Computed values

Compound, Symmetry, Functional, ε′(633 nm), ε2 at 633 nm
Sc4NS, "C2/m, monoclinic", DFT-r2SCAN, -1.8, 14
Zr6CoBi2, "P-62m, hexagonal", DFT-r2SCAN, 3.0, 21
Rh4Sb, "I4/m, tetragonal", DFT-r2SCAN, -20, 36
Mg3RhSn, "Cmcm, orthorhombic", DFT-r2SCAN, 2.7, 17
PdRhTe, P21/m, DFT-r2SCAN, -0.48, 20
Mn2Fe5Al, "I4/mmm, tetragonal", DFT-r2SCAN, -6.6, 33
Y2PdAg, "P21/m, monoclinic", DFT-r2SCAN, -5.2, 12
Y2Ir3Pd2B4, "Fmmm, orthorhombic", DFT-r2SCAN, 0.92, 18